Calculated properties

| Crystal | Space group | expt. | Theory | Remark | Result |
|---|---|---|---|---|---|
| CdZr3N4 | I4/mmm | - | MACE-MPA-0 (machine-learned potential) | - | shear modulus (VRH average) 103.1 GPa; Young's modulus (Voigt–Reuss–Hill average) 266.5 GPa; elastic modulus C11 391.5 GPa; elastic modulus C12 147.5 GPa; elastic modulus C13 133.9 GPa; elastic modulus C33 322.1 GPa |
| CaMgSF2 | P4mm | - | GGA-PBEsol | - | shear modulus (VRH average) 30.81 GPa; Young's modulus (Voigt–Reuss–Hill average) 81.10 GPa; elastic modulus C11 144.0 GPa; elastic modulus C12 40.52 GPa; elastic modulus C13 54.61 GPa |
| ZnIn4As4S | R3m | - | PET-OMat-S (machine-learned potential) | - | shear modulus (VRH average) 24.79 GPa; Young's modulus (Voigt–Reuss–Hill average) 63.68 GPa; elastic modulus C11 85.41 GPa; elastic modulus C12 33.65 GPa; elastic modulus C13 26.74 GPa; elastic modulus C33 97.87 GPa |
| MoNbRuCu | P2/m | - | MACE-MPA-0 (machine-learned potential) | - | shear modulus (VRH average) 60.16 GPa; Young's modulus (Voigt–Reuss–Hill average) 165.8 GPa; polycrystalline Poisson's ratio ν (Hill average) 0.378; polycrystalline longitudinal sound velocity 5.596 km s⁻¹; transverse wave speed c_T in a polycrystalline solid 2.479 km s⁻¹; Debye temperature (elastic) 337.8 K |
| KRb4CuO2Se | P4/mmm | - | GGA-PBEsol | - | shear modulus (VRH average) 10.17 GPa; Young's modulus (Voigt–Reuss–Hill average) 26.74 GPa; elastic modulus C11 44.42 GPa; elastic modulus C12 7.98 GPa; elastic modulus C13 14.60 GPa |
| Ga3NPSb | P3m1 | - | PET-MAD-S 1.6 (machine-learned potential) | - | shear modulus (VRH average) 28.73 GPa; Young's modulus (Voigt–Reuss–Hill average) 76.52 GPa; elastic modulus C11 102.0 GPa; elastic modulus C12 63.02 GPa; elastic modulus C13 49.37 GPa; elastic modulus C33 162.2 GPa |
| BC8 elemental silicon | - | Si (Fd-3m): shear modulus 66.6 GPa (isotropic aggregate from single-crystal elastic data), Young's modulus 161 GPa (polycrystal, approximate value), Poisson's ratio 0.22 (298 K) | GGA-PBEsol | - | shear modulus (VRH average) 61.57 GPa; Young's modulus (Voigt–Reuss–Hill average) 150.3 GPa; elastic modulus C11 172.2 GPa; elastic modulus C12 48.60 GPa; elastic modulus C44 61.43 GPa; polycrystalline Poisson's ratio ν (Hill average) 0.221 |
| TiVSi | P4/nmm | - | MACE-MPA-0 (machine-learned potential) | doubtful: the cell is unstable against strain in DFT | shear modulus (VRH average) 53.03 GPa; Young's modulus (Voigt–Reuss–Hill average) 141.1 GPa; elastic modulus C11 168.8 GPa; elastic modulus C12 161.8 GPa; elastic modulus C13 70.46 GPa; elastic modulus C33 306.1 GPa |
| Ca4Cd4SiGe3 | I4mm | - | GGA-PBEsol | - | shear modulus (VRH average) 33.69 GPa; Young's modulus (Voigt–Reuss–Hill average) 83.81 GPa; highest zone-center phonon frequency of the computed cell 232.1 cm-1; energy of mixing ΔE_mix (reference states: CaCdGe and CaCdSi, both in space group P4/nmm) 0.149 meV per atom; polycrystalline Poisson's ratio ν (Hill average) 0.244; polycrystalline longitudinal sound velocity 4.383 km s⁻¹ |
| Li2ZnBr2Cl2 | Cmm2 | - | GGA-PBEsol | - | shear modulus (VRH average) 6.65 GPa; Young's modulus (Voigt–Reuss–Hill average) 17.53 GPa; highest zone-center phonon frequency of the computed cell 369.6 cm-1; energy of mixing ΔE_mix (reference states: Li2ZnBr4 and Li2ZnCl4, both in space group P-42m) -0.033 meV per atom; polycrystalline Poisson's ratio ν (Hill average) 0.318; polycrystalline longitudinal sound velocity 2.881 km s⁻¹ |
| AlB2AsPSb | Cm | - | PET-OMat-S (machine-learned potential) | - | shear modulus (VRH average) 62.15 GPa; Young's modulus (Voigt–Reuss–Hill average) 152.6 GPa; highest zone-center phonon frequency of the computed cell 680.8 cm-1; energy of mixing ΔE_mix (reference states: AlB2P2Sb and AlB2As2Sb, both in space group P3m1) 0.718 meV per atom; polycrystalline Poisson's ratio ν (Hill average) 0.227; Vickers hardness (empirical model) 9.385 GPa |
| RbInO2 | R-3m | - | BEEF-vdW | - | shear modulus (VRH average) 42.84 GPa; Young's modulus (Voigt–Reuss–Hill average) 109.0 GPa; elastic modulus C11 151.4 GPa; elastic modulus C12 62.44 GPa; elastic modulus C13 34.97 GPa |
| RuAl2 | I4/mmm | - | r²SCAN | - | shear modulus (VRH average) 137.2 GPa; Young's modulus (Voigt–Reuss–Hill average) 329.9 GPa; elastic modulus C11 326.1 GPa; elastic modulus C12 116.3 GPa; elastic modulus C13 119.3 GPa; elastic modulus C33 301.7 GPa |
| Na2Ga2S3Se | C2 | - | PET-OMAD-S (machine-learned potential) | - | shear modulus (VRH average) 10.24 GPa; Young's modulus (Voigt–Reuss–Hill average) 27.76 GPa; polycrystalline Poisson's ratio ν (Hill average) 0.355; polycrystalline longitudinal sound velocity 3.778 km s⁻¹; transverse wave speed c_T in a polycrystalline solid 1.789 km s⁻¹; Debye temperature (elastic) 209.6 K |
| BaCaAg2As2 | P-3m1 | - | LDA+SOC | - | shear modulus (VRH average) 36.29 GPa; Young's modulus (Voigt–Reuss–Hill average) 91.51 GPa; elastic modulus C11 147.5 GPa; elastic modulus C12 56.86 GPa; elastic modulus C13 35.56 GPa; elastic modulus C33 70.44 GPa |
| YSc2N | R-3m | - | MACE-MPA-0 (machine-learned potential) | - | shear modulus (VRH average) 40.80 GPa; Young's modulus (Voigt–Reuss–Hill average) 104.4 GPa; elastic modulus C11 181.7 GPa; elastic modulus C12 56.92 GPa; elastic modulus C13 32.77 GPa; elastic modulus C33 123.1 GPa |
| LiAgS | Cmme | - | PET-OMat-S+D3(BJ) (machine-learned potential) | - | shear modulus (VRH average) 13.57 GPa; Young's modulus (Voigt–Reuss–Hill average) 37.11 GPa; polycrystalline Poisson's ratio ν (Hill average) 0.367; polycrystalline longitudinal sound velocity 3.790 km s⁻¹; transverse wave speed c_T in a polycrystalline solid 1.737 km s⁻¹; Debye temperature (elastic) 222.1 K |
| CoAl3 | Cmcm | - | EAM (force field) | - | shear modulus (VRH average) 42.60 GPa; Young's modulus (Voigt–Reuss–Hill average) 111.3 GPa; polycrystalline Poisson's ratio ν (Hill average) 0.306; polycrystalline longitudinal sound velocity 6.314 km s⁻¹; transverse wave speed c_T in a polycrystalline solid 3.337 km s⁻¹; Debye temperature (elastic) 448.6 K |
| CdHgZn2TeSe3 | Cm | - | GGA-PBEsol | - | shear modulus (VRH average) 19.18 GPa; Young's modulus (Voigt–Reuss–Hill average) 51.43 GPa; highest zone-center phonon frequency of the computed cell 211.5 cm-1; energy of mixing ΔE_mix (reference states: CdHgZn2Te4 and CdHgZn2Se4, both in space group Cm) 2.124 meV per atom; polycrystalline Poisson's ratio ν (Hill average) 0.341; polycrystalline longitudinal sound velocity 3.552 km s⁻¹ |
| MgZr3N | Pm-3m | - | PET-OMAD-S (machine-learned potential) | - | shear modulus (VRH average) 57.78 GPa; Young's modulus (Voigt–Reuss–Hill average) 150.0 GPa; elastic modulus C11 203.3 GPa; elastic modulus C12 84.15 GPa; elastic modulus C44 56.60 GPa; polycrystalline Poisson's ratio ν (Hill average) 0.298 |
| La2Ag3In | Cm | - | PET-OMat-S (machine-learned potential) | - | shear modulus (VRH average) 15.33 GPa; Young's modulus (Voigt–Reuss–Hill average) 41.90 GPa; polycrystalline Poisson's ratio ν (Hill average) 0.367; polycrystalline longitudinal sound velocity 3.062 km s⁻¹; transverse wave speed c_T in a polycrystalline solid 1.405 km s⁻¹; Debye temperature (elastic) 160.1 K |
| MgAg2SiSe4 | I-42m | - | GGA-PBEsol | - | shear modulus (VRH average) 14.74 GPa; Young's modulus (Voigt–Reuss–Hill average) 40.70 GPa; elastic modulus C11 69.16 GPa; elastic modulus C12 51.25 GPa; elastic modulus C13 49.73 GPa |
| Pd2NiGe4 | R-3m | - | MACE-MPA-0 (machine-learned potential) | - | shear modulus (VRH average) 31.78 GPa; Young's modulus (Voigt–Reuss–Hill average) 86.63 GPa; elastic modulus C11 127.4 GPa; elastic modulus C12 88.36 GPa; elastic modulus C13 84.52 GPa; elastic modulus C33 191.2 GPa |
| NaGaIn2I6 | R-3 | - | PET-MAD-S 1.6 (machine-learned potential) | - | shear modulus (VRH average) 3.02 GPa; Young's modulus (Voigt–Reuss–Hill average) 8.40 GPa; elastic modulus C11 18.33 GPa; elastic modulus C12 12.75 GPa; elastic modulus C13 10.20 GPa; elastic modulus C33 14.75 GPa |